Computed values

Li(110) deposited on Sn(100); r2SCAN+rVV10; interfacial work of separation: 1.56 J/m²; shortest nearest-neighbour distance across the interface: 2.76 Å; contact potential difference (CPD): -0.787 eV
MgV2O6(001) deposited on rhombohedral Al2O3(01-12); r2SCAN+rVV10; interfacial work of separation: 1.33 J/m²; shortest nearest-neighbour distance across the interface: 1.81 Å; interface dipole potential step ΔV: -0.798 eV
GaSe(0001) [P63/mmc] deposited on BaS(100); r2SCAN+rVV10; interfacial work of separation: 0.298 J/m²; shortest nearest-neighbour distance across the interface: 3.69 Å; interface dipole potential step ΔV: 0.247 eV
Ni2B (space group I4/mcm); DFT (r2SCAN); enthalpy of formation: -0.29 eV/atom [experiment: formation enthalpy = -63.8 kJ/mol (tetragonal, 298 K)]